Simulation summary

## In4S3 in Pnnm
r2SCAN+rVV10 results
bulk over shear modulus: 1.81
longitudinal sound speed: 3.47 km/s
transverse sound speed: 1.96 km/s
mean sound speed: 2.18 km/s
Debye temperature: 221 K
minimum lattice thermal conductivity: 0.48 W/(m K)

## PZT 20/80 in Cmm2, #35
r²SCAN results
bulk over shear modulus: 1.82
longitudinal sound speed: 4.33 km/s
transverse sound speed: 2.44 km/s
mean sound speed: 2.72 km/s
Debye temperature: 341 K
minimum lattice thermal conductivity: 0.91 W/(m K)

## CrIr2W in Pmm2, #25
r²SCAN results
remark: metallic, and in good metals electrons carry most of the heat
bulk over shear modulus: 1.80
longitudinal sound speed: 5.34 km/s
transverse sound speed: 3.02 km/s
mean sound speed: 3.35 km/s
Debye temperature: 411 K
minimum lattice thermal conductivity: 1.1 W/(m K)

## C8H2CdCl2O4 in P21/c, #14
r2SCAN+rVV10 results
bulk over shear modulus: 1.95
longitudinal sound speed: 3.20 km/s
transverse sound speed: 1.76 km/s
mean sound speed: 1.97 km/s
Debye temperature: 251 K
minimum lattice thermal conductivity: 0.69 W/(m K)

## BiTeSe4 in P2/m
r2SCAN+rVV10 results
remark: metallic, and in good metals electrons carry most of the heat
bulk over shear modulus: 3.17
longitudinal sound speed: 2.78 km/s
transverse sound speed: 1.31 km/s
mean sound speed: 1.48 km/s
Debye temperature: 145 K
minimum lattice thermal conductivity: 0.33 W/(m K)

## SrSiN2 in P21/c
r²SCAN results
bulk over shear modulus: 2.84
longitudinal sound speed: 6.11 km/s
transverse sound speed: 2.99 km/s
mean sound speed: 3.36 km/s
Debye temperature: 417 K
minimum lattice thermal conductivity: 1.2 W/(m K)

## BFeV in P-62m, #189
r²SCAN results
remark: metallic, and in good metals electrons carry most of the heat
bulk over shear modulus: 1.33
longitudinal sound speed: 8.52 km/s
transverse sound speed: 5.22 km/s
mean sound speed: 5.76 km/s
Debye temperature: 810 K
minimum lattice thermal conductivity: 2.4 W/(m K)

## Ge2NY4 in I4/mmm, #139
r²SCAN results
remark: metallic, and in good metals electrons carry most of the heat
bulk over shear modulus: 1.68
longitudinal sound speed: 5.46 km/s
transverse sound speed: 3.14 km/s
mean sound speed: 3.49 km/s
Debye temperature: 366 K
minimum lattice thermal conductivity: 0.81 W/(m K)